Calculations on a vacuum-separated HfO2 (001) slab containing 3 cation planes and constructed from the non-centrosymmetric orthorhombic structure (space group Pca2_1) (polar along c, added OH⁻/H⁺ ion pairs at 1 per 26 Å² cell, anion on the positive face and cation on the negative) with r2SCAN on r2SCAN+rVV10 geometries (remark: not checked against measurements) yield an E_surf (mean of both faces, relative to the crystal and free H2O at 0 K) of 1.35 J/m², an energy measured from the monoclinic (P21/c) bulk and a reservoir of free H2O at 0 K of 798.9 meV per cation, a bulk energy difference ΔE, parent phase minus monoclinic (P21/c) phase of 61.7 meV per cation and an E(products) − E(reactants) per pair of charges put on the faces when the bare slab takes up H2O of -3.549 eV. Calculations on a free-standing (100) film of 6 cation layers cut from polar orthorhombic (Pca21) Hf0.5Zr0.5O2 (polar axis c, Hf and Zr in alternate planes, at -3% biaxial strain, bare) with PBEsol on r2SCAN+rVV10 geometries (remark: not checked against measurements) yield an E_surf (mean of both faces, relative to the equally strained crystal) of 1.60 J/m², a formation energy from unstrained monoclinic (P21/c) bulk of 524.0 meV per cation, a bulk energy change from the unstrained monoclinic (P21/c) phase to the parent crystal at the slab's strain of 124.8 meV per cation and an E_vac(P+ face) − E_vac(P− face) of -0.16 eV. Calculations on a vacuum-separated ZrO2 (101) slab containing 8 cation planes and constructed from the non-centrosymmetric orthorhombic structure (space group Pca2_1) (slab at +3% equibiaxial strain, polar axis along [001], coverage of 1 OH⁻ (positive face) and 1 H⁺ (negative face) per 39 Å²) with r2SCAN+rVV10 (remark: not checked against measurements) yield an E_surf (mean of both faces, relative to the equally strained crystal and free H2O at 0 K) of 1.38 J/m², an energy relative to the bulk monoclinic (P21/c) phase without strain and free H2O at 0 K of 521.4 meV per cation, a bulk energy change from the unstrained monoclinic (P21/c) phase to the parent crystal at the slab's strain of 97.3 meV per cation and an E(products) − E(reactants) per pair of charges put on the faces when the bare slab takes up H2O of -2.421 eV.